DFT results

According to PET-MAD-S 1.6 (machine-learned potential), Pb3SnSTe3 in #160 has a compression modulus of 42 GPa. At the PBEsol level, BaCu2Sn2 in #12 shows a compression modulus of 53 GPa. According to PBEsol, AgScZr2 in #25 (remark: without LO-TO splitting) has a highest phonon wavenumber at q = 0 (without LO–TO splitting) of 204 1/cm. According to HSE06, Pd5Pb7 in #107 has a calculated band gap of 0.00 eV.